amorphous InGaZnO4 of low density (4.75 g/cm³), O atom (bonded to 1 In, 1 Ga and 1 Zn; 3.87 Å from the defect) at interstitial H (charge -1; as a hydroxyl; nearest metals In at 2.5 Å, Zn at 2.6 Å, In at 2.8 Å, Zn at 2.8 Å and Zn at 2.8 Å) | DFT-r2SCAN (remark: such values missed their lab check; a learned potential made the glass; metals trap two of the electrons, and in HSE06 such forms are almost never as stable as charge +1; includes a lasting rearrangement of the glass) | ¹⁷O quadrupolar coupling constant C_Q 4.70 MHz | quadrupolar asymmetry parameter ηQ 0.29